DFT results

HSE06 gives SnSi$_{3}$Ge$_{4}$ (space group Amm2) (+2.4% biaxial strain in the (010) plane) a calculated smallest direct gap of 0.309 eV.

HSE06+D3(BJ) predicts that θ-Al$_{2}$O$_{3}$ (space group C2/m) (+1.12% shear strain between [001] and [010]) has a calculated smallest direct gap of 6.563 eV. Experiment gives unstrained Al2O3 (α (sapphire), R-3c) a band gap of 8.8 eV.

LDA gives HfTiZr2O8 (space group C222) a calculated smallest direct gap of 2.933 eV.

HSE06@PBE gives γ-P3N5 (space group Imm2) (-1.2% biaxial strain in the (001) plane) a calculated smallest direct gap of 4.731 eV.

HSE06 predicts that a sheet of PtS$_{2}$ has a calculated smallest direct gap of 2.849 eV.

r²SCAN0 predicts that Sn$_{3}$CdO$_{4}$ (space group Cm) (on the lattice of Sn3GeO4) has a calculated smallest direct gap of 1.821 eV.

PBE0@PBE predicts that AlB$_{2}$N$_{3}$ (space group Fmm2) (at 2 GPa) has a calculated smallest direct gap of 5.531 eV.

GLLB-SC predicts that MgCdS$_{2}$ (space group P3m1) has a calculated smallest direct gap of 3.785 eV.

PBE predicts that Al$_{2}$Ga$_{2}$P$_{3}$As (space group Pm) (+1.6% uniaxial strain along [100], other dimensions held) has a calculated smallest direct gap of 1.382 eV.

HSEsol gives a sheet of CuInS$_{2}$ a calculated smallest direct gap of 2.349 eV.

PBE predicts that In3Cu5O4 (space group C2) (+1.5% biaxial strain in the (100) plane) (remark: doubtful: the gap is so narrow that the bands may be crossed or inverted) has a calculated smallest direct gap of 0.240 eV.

PBE predicts that B$_{3}$PAsSb (space group Imm2) has a calculated smallest direct gap of 0.537 eV.